DFT results

We ran DFT-PBEsol on the thortveitite-type indium pyrosilicate (110) surface (film 15.6 angstroms in thickness) and found that its electron affinity is 5.0 eV.